Calculated properties

According to r2SCAN+D4, SiSe (Pnma) has an energy of formation of 0.01 eV/atom.